Calculated properties

Q: What does r²SCAN give for SnSi$_2$S$_6$ in No. 15?
A: The volume is 24 Å³/atom.

Q: What does r2SCAN+U+rVV10 give for the rubidium strontium manganese bromide RbSrMnBr$_5$ in No. 15?
A: The volume is 37 Å³/atom.

Task: estimate the r2SCAN+U+rVV10 result for NiSbO$_2$I in No. 11.
Answer: volume 20 Å³/atom

Task: estimate the r²SCAN result for intermetallic La$_2$EuPt$_3$Pb$_3$ in No. 38.
Answer: volume 25 Å³/atom